Computed values

Q: What does r2SCAN give for MnPd14Zn (Amm2)?
A: The number of electrons in occupied 3d states per Mn atom is 5.4, the Mn 3d-band center vs. EF (occupied states) is -2.96 eV, the number of electrons in occupied 4d states per Pd atom is 9.3, the Pd 4d-band center vs. EF (occupied states) is -2.56 eV, the number of electrons in occupied 3d states per Zn atom is 10 and the Zn 3d-band center vs. EF (occupied states) is -7.06 eV.

Q: What does r2SCAN give for tetragonal LaZnIn₅ (P4/mmm)?
A: The number of electrons in occupied 5d states per La atom is 2.5, the La 5d-band center vs. EF (occupied states) is -2.55 eV, the number of electrons in occupied 4f states per La atom is 0.2, the La 4f-band center vs. EF (occupied states) is -1.16 eV, the number of electrons in occupied 3d states per Zn atom is 9.9 and the Zn 3d-band center vs. EF (occupied states) is -7.92 eV.

Task: estimate the r2SCAN+U+rVV10 result for tetragonal Fr₂MoOCl₅ (I4mm).
Answer: number of electrons in occupied 4d states per Mo atom 3.8, occupied Mo 4d band centre relative to the VBM -3.71 eV, number of electrons in occupied 2p states per O atom 4.5, occupied O 2p band centre relative to the VBM -3.68 eV, number of electrons in occupied 3p states per Cl atom 5.5 and occupied Cl 3p band centre relative to the VBM -1.61 eV

Task: estimate the r2SCAN result for cubic CoRuGaSi (F4̄3m).
Answer: number of electrons in occupied 4p states per Ga atom 2.2, Ga 4p-band center vs. EF (occupied states) -5.29 eV, number of electrons in occupied 3p states per Si atom 2.7 and Si 3p-band center vs. EF (occupied states) -5.35 eV

Task: estimate the r2SCAN result for trigonal V₄Si₂CN (P3̄m1).
Answer: number of electrons in occupied 2p states per N atom 4.1 and N 2p-band center vs. EF (occupied states) -6.60 eV

Q: What does r2SCAN+rVV10 give for monoclinic CH₅ClNO₃PZn (P2₁/c)?
A: The number of electrons in occupied 2p states per C atom is 3.2, the occupied C 2p band centre relative to the VBM is -4.49 eV, the number of electrons in occupied 3p states per P atom is 1.2, the occupied P 3p band centre relative to the VBM is -4.67 eV, the number of electrons in occupied 2p states per O atom is 5.1 and the occupied O 2p band centre relative to the VBM is -2.48 eV.

Q: What does r2SCAN+rVV10 give for C6H4BF3N2Se (P-1)?
A: The number of electrons in occupied 2p states per N atom is 3.6, the occupied N 2p band centre relative to the VBM is -4.41 eV, the number of electrons in occupied 4p states per Se atom is 3.1, the occupied Se 4p band centre relative to the VBM is -3.47 eV, the number of electrons in occupied 2p states per F atom is 5.6 and the occupied F 2p band centre relative to the VBM is -4.30 eV.

Task: estimate the r2SCAN result for TiMoC2 (R3m).
Answer: number of electrons in occupied 3d states per Ti atom 2.7, Ti 3d-band center vs. EF (occupied states) -3.66 eV, number of electrons in occupied 4d states per Mo atom 4.9, number of electrons in occupied 2p states per C atom 3.3 and C 2p-band center vs. EF (occupied states) -3.90 eV

Q: What does r2SCAN give for zavaritskite (BiOF) (P4/nmm)?
A: The number of electrons in occupied 6s states per Bi atom is 1.8, the occupied Bi 6s band centre relative to the VBM is -7.80 eV, the number of electrons in occupied 6p states per Bi atom is 1.2, the occupied Bi 6p band centre relative to the VBM is -3.38 eV, the number of electrons in occupied 2p states per O atom is 5.0 and the occupied O 2p band centre relative to the VBM is -2.45 eV.

Q: What does r2SCAN+rVV10 give for C16H8Br4I3S12 (P-1)?
A: The number of electrons in occupied 2p states per C atom is 3.0, the number of electrons in occupied 1s states per H atom is 0.6, the H 1s-band center vs. EF (occupied states) is -6.44 eV, the number of electrons in occupied 3p states per S atom is 3.9, the S 3p-band center vs. EF (occupied states) is -5.15 eV and the number of electrons in occupied 5p states per I atom is 5.2.

Task: estimate the r2SCAN+rVV10 result for orthorhombic zirconium pentatelluride (ZrTe₅) (Cmcm).
Answer: number of electrons in occupied 4d states per Zr atom 3.0, Zr 4d-band center vs. EF (occupied states) -3.02 eV, number of electrons in occupied 5s states per Te atom 1.9, Te 5s-band center vs. EF (occupied states) -11.70 eV, number of electrons in occupied 5p states per Te atom 4.1 and Te 5p-band center vs. EF (occupied states) -3.35 eV

Q: What does r2SCAN give for Rb2SnF8 (C2/m)?
A: The number of electrons in occupied 4p states per Rb atom is 6.0, the occupied Rb 4p band centre relative to the VBM is -6.34 eV, the number of electrons in occupied 5s states per Sn atom is 0.5, the occupied Sn 5s band centre relative to the VBM is -4.68 eV, the number of electrons in occupied 5p states per Sn atom is 0.7 and the occupied Sn 5p band centre relative to the VBM is -2.40 eV.

Task: estimate the r2SCAN result for orthorhombic Sr₂Ag₄In₅ (Fmmm).
Answer: number of electrons in occupied 4d states per Ag atom 9.8, Ag 4d-band center vs. EF (occupied states) -5.18 eV, number of electrons in occupied 5s states per In atom 1.3, In 5s-band center vs. EF (occupied states) -5.72 eV, number of electrons in occupied 5p states per In atom 2.5 and In 5p-band center vs. EF (occupied states) -2.72 eV

Task: estimate the r2SCAN+rVV10 result for rhombohedral Ba₈P₃NBr₄ (R3̄m).
Answer: number of electrons in occupied 4p states per Br atom 5.7 and occupied Br 4p band centre relative to the VBM -4.23 eV

Q: What does r2SCAN+rVV10 give for monoclinic BaTcBr₆ (C2/m)?
A: The number of electrons in occupied 5p states per Ba atom is 6.0, the occupied Ba 5p band centre relative to the VBM is -12.63 eV, the number of electrons in occupied 4d states per Tc atom is 5.3, the occupied Tc 4d band centre relative to the VBM is -2.98 eV, the number of electrons in occupied 4p states per Br atom is 5.4 and the occupied Br 4p band centre relative to the VBM is -2.14 eV.

Task: estimate the r2SCAN result for tetragonal Y₂Ir₃AuSi₄ (P4̄m2).
Answer: number of electrons in occupied 3p states per Si atom 2.9 and Si 3p-band center vs. EF (occupied states) -4.22 eV

Task: estimate the r2SCAN result for monoclinic Ta₂TeO₈ (C2/m).
Answer: number of electrons in occupied 2p states per O atom 4.9 and occupied O 2p band centre relative to the VBM -2.11 eV

Q: What does r2SCAN+U give for orthorhombic NaNpO₂(OH)₂ (P2₁2₁2₁)?
A: The number of electrons in occupied 1s states per H atom is 0.3 and the occupied H 1s band centre relative to the VBM is -6.16 eV.

Q: What does r2SCAN+rVV10 give for RbPuSe4 (P4/nbm)?
A: The number of electrons in occupied 4p states per Rb atom is 6.0, the occupied Rb 4p band centre relative to the VBM is -11.23 eV, the number of electrons in occupied 6d states per Pu atom is 2.2, the number of electrons in occupied 5f states per Pu atom is 5.3, the occupied Pu 5f band centre relative to the VBM is -0.77 eV and the number of electrons in occupied 4p states per Se atom is 4.4.

Q: What does r2SCAN+U give for CaY3Ti4O12 (P1)?
A: The number of electrons in occupied 4d states per Y atom is 1.2, the occupied Y 4d band centre relative to the VBM is -5.49 eV, the number of electrons in occupied 3d states per Ti atom is 2.1, the occupied Ti 3d band centre relative to the VBM is -4.18 eV, the number of electrons in occupied 2p states per O atom is 5.0 and the occupied O 2p band centre relative to the VBM is -4.94 eV.

Task: estimate the r2SCAN result for triclinic GdAl₂₂O₃₄ (P1̄).
Answer: number of electrons in occupied 2p states per O atom 5.2 and occupied O 2p band centre relative to the VBM -7.34 eV

Task: estimate the r2SCAN result for monoclinic NaCePu₂S₄ (P2/m).
Answer: number of electrons in occupied 3p states per S atom 4.6 and S 3p-band center vs. EF (occupied states) -4.20 eV

Q: What does r2SCAN give for orthorhombic MgPd₄In (Cmmm)?
A: The number of electrons in occupied 4d states per Pd atom is 9.5, the Pd 4d-band center vs. EF (occupied states) is -2.72 eV, the number of electrons in occupied 5s states per In atom is 1.2, the In 5s-band center vs. EF (occupied states) is -6.56 eV, the number of electrons in occupied 5p states per In atom is 2.3 and the In 5p-band center vs. EF (occupied states) is -3.66 eV.

Task: estimate the r2SCAN result for triclinic MnPd₃As₂ (P1̄).
Answer: number of electrons in occupied 4p states per As atom 3.6 and As 4p-band center vs. EF (occupied states) -4.30 eV

Task: estimate the r2SCAN result for tetragonal LuPb₂ (I4/mmm).
Answer: number of electrons in occupied 5d states per Lu atom 2.0, Lu 5d-band center vs. EF (occupied states) -2.30 eV, number of electrons in occupied 4f states per Lu atom 14, Lu 4f-band center vs. EF (occupied states) -5.65 eV, number of electrons in occupied 6s states per Pb atom 1.6 and Pb 6s-band center vs. EF (occupied states) -8.37 eV

Task: estimate the r2SCAN+rVV10 result for orthorhombic C₂H₅O₅P (P2₁2₁2₁).
Answer: number of electrons in occupied 2p states per O atom 4.9 and occupied O 2p band centre relative to the VBM -2.93 eV

Q: What does r2SCAN give for tetragonal Rh₂NbSi (P4/mmm)?
A: The number of electrons in occupied 4d states per Rh atom is 8.3, the Rh 4d-band center vs. EF (occupied states) is -3.67 eV, the number of electrons in occupied 4d states per Nb atom is 4.1, the Nb 4d-band center vs. EF (occupied states) is -2.42 eV, the number of electrons in occupied 3p states per Si atom is 2.7 and the Si 3p-band center vs. EF (occupied states) is -5.58 eV.

Q: What does r2SCAN give for La2Y9Sc (P4/mmm)?
A: The number of electrons in occupied 5d states per La atom is 2.6, the La 5d-band center vs. EF (occupied states) is -1.08 eV, the number of electrons in occupied 4f states per La atom is 0.1, the La 4f-band center vs. EF (occupied states) is -0.62 eV, the number of electrons in occupied 4d states per Y atom is 2.0 and the Y 4d-band center vs. EF (occupied states) is -0.93 eV.

Task: estimate the r2SCAN+rVV10 result for monoclinic cadmium phosphorus triselenide (Cd₂P₂Se₆) (C2/m).
Answer: number of electrons in occupied 4d states per Cd atom 10, occupied Cd 4d band centre relative to the VBM -8.20 eV, number of electrons in occupied 3p states per P atom 3.0, number of electrons in occupied 4p states per Se atom 4.6 and occupied Se 4p band centre relative to the VBM -2.53 eV

Task: estimate the r2SCAN+U result for triclinic Cd₂Cr₂O₇ (P1̄).
Answer: number of electrons in occupied 4d states per Cd atom 9.9, occupied Cd 4d band centre relative to the VBM -7.70 eV, number of electrons in occupied 3d states per Cr atom 3.9, occupied Cr 3d band centre relative to the VBM -4.63 eV, number of electrons in occupied 2p states per O atom 4.9 and occupied O 2p band centre relative to the VBM -3.93 eV

Q: What does r2SCAN give for tetragonal YPd₂GeSi (I4mm)?
A: The number of electrons in occupied 4p states per Ge atom is 3.0, the Ge 4p-band center vs. EF (occupied states) is -3.50 eV, the number of electrons in occupied 3p states per Si atom is 2.9 and the Si 3p-band center vs. EF (occupied states) is -3.75 eV.

Task: estimate the r2SCAN result for Pd6AuZn (C2/m).
Answer: number of electrons in occupied 4d states per Pd atom 9.4, Pd 4d-band center vs. EF (occupied states) -2.39 eV, number of electrons in occupied 5d states per Au atom 9.7, Au 5d-band center vs. EF (occupied states) -4.05 eV, number of electrons in occupied 3d states per Zn atom 10 and Zn 3d-band center vs. EF (occupied states) -6.90 eV